{"compound": "4H-ZnS", "system": "Zn_S defect, Wyck. 2a, frac. coords. 0 0 0.19, most defect-favoring growth limit", "method": "r2SCAN with HSE06 band edges", "remark": "further charges may be stable", "formation energy with Fermi level in mid gap [eV]": 2.90}
{"compound": "Cu2HgSiTe2Se2", "space_group": "C2, #5", "system": "v_Te defect, defect formation energy minimized over growth conditions", "method": "r2SCAN+rVV10 with HSE06 band edges", "formation energy with Fermi level in mid gap [eV]": 1.47}
{"compound": "rubidium silver selenide (RbAgSe4)", "space_group": "P212121, #19", "system": "v_Ag defect, defect formation energy minimized over growth conditions", "method": "r2SCAN+rVV10 with HSE06 band edges", "remark": "From another starting structure this defect rearranged the whole cell, so a lower form exists, its energies are upper limits, and its levels may be wrong", "formation energy with Fermi level in mid gap [eV]": 0.38}
{"compound": "LiCa2C3H", "space_group": "P4/mbm, #127", "system": "P_C defect, at (0.36, 0.86, 0), Wyckoff 4g, synthesis conditions most conducive to this defect", "method": "r2SCAN with HSE06 band edges", "formation energy with Fermi level in mid gap [eV]": 2.16}